{"formula": "Hg2PbSTe2", "sg": "#44", "xc": "revM11", "calculated Eg [eV]": 5.08}
{"formula": "Sb2AlPAs2", "sg": "P3m1", "case": "at 3 GPa", "xc": "PBEsol", "cell volume per atom [Å3/atom]": 25.6}